First-principles data

An In atom (bonded to 5 O; 2.80 Å from the defect) at interstitial H (charge -1; as a hydroxyl; nearest metals Zn at 2.6 Å, In at 2.8 Å, Ga at 2.9 Å, Ga at 2.9 Å and In at 3.1 Å) in low-density amorphous InGaZnO4 (5.53 g/cm³) was studied in LAK on r²SCAN geometries (remark: such values missed their lab check, which had only other elements; a learned potential made the glass; it may ionize in a larger cell; metals trap two of the electrons, and in HSE06 such forms are almost never as stable as charge +1), where its ¹¹⁵In quadrupole coupling C_Q (eQV_zz/h) equals 217 MHz.